PBEsol run on AlIn3P2Sb2 [Cm] (remark: doubtful: it includes the strain energy of another functional's geometry) finished: ΔH_mix relative to In2PSb (Cm) and Al2PSb (Cm) = 9.502 meV atom⁻¹